DFT (PBE) predicts that the silver bromide AgBr (space group Fm-3m) (with the lattice vectors of AgCl) has a theoretical band gap of 0.67 eV. Experimentally, unstrained AgBr (Fm-3m) has a band gap of 2.68 eV (indirect). SCAN gives CrS2 (space group Pnnm) a theoretical band gap of 0.00 eV. LAK gives the lanthanum nickel zinc sulfide La2NiZnS6 (space group R-3) (+3% isotropic strain within the (0001) plane) a theoretical band gap of 0.00 eV. DFT (PBEsol) gives the zirconium germanide ZrGe2 (space group Fddd) a theoretical band gap of 0.00 eV. When ZrGe2 (oC12 (ZrSi2), Cmcm) is measured, the band gap is 0 eV (a metal, no gap). DFT (r2SCAN) predicts that the copper zinc aluminum selenide CuZn2AlSe4 (space group I-42m) has a theoretical band gap of 1.28 eV. DFT (PBEsol) gives Sc2Al3BN6 (space group Cm) a theoretical band gap of 2.83 eV. HSE06@PBE gives KH2PO3Te (space group Cm) (+2.4% uniaxial strain along [010], other dimensions held) a theoretical band gap of 4.06 eV. DFT (PBE) gives YIn7N8 (space group Cmmm) (on the lattice of YSc7N8) a theoretical band gap of 0.72 eV. DFT (LDA) predicts that the bismuth niobium carbide BiNbC2 (space group P3m1) has a theoretical band gap of 0.00 eV. PBE0@PBE predicts that MoSeTe (space group P-6m2) has a theoretical band gap of 1.68 eV. DFT (LDA) gives the La-Y compound LaY (space group R3m) (-1.5% isotropic strain within the (0001) plane) a theoretical band gap of 0.00 eV. When unstrained LaY (phase not stated) is measured, the band gap is 0 eV (a metal, no gap). PBE0 gives GaS (space group P-6m2) (+3% biaxial strain in the (0001) plane) a theoretical band gap of 2.39 eV. As measured, unstrained GaS (β) has a band gap of 2.5 eV (indirect). B3LYP predicts that the hafnium zirconium oxide HfZr3O8 (space group P-4m2) has a theoretical band gap of 6.06 eV. RPBE gives MgAgAs-type ScAuSn (uniaxial [001] strain of -1.5%) (remark: doubtful: the gap is so narrow that the bands may be crossed or inverted) a theoretical band gap of 0.06 eV. DFT (PBE) gives the iron chromium carbide FeCr3C4 (space group Pmmm) a theoretical band gap of 0.00 eV. hybrid DFT (HSE06) predicts that the gallium arsenide GaAs (space group P6_3mc) (with the lattice vectors of GaP) has a theoretical band gap of 1.82 eV. In the lab, unstrained GaAs (ZnS type, F-43m) shows a band gap of 1.35 eV (298 K).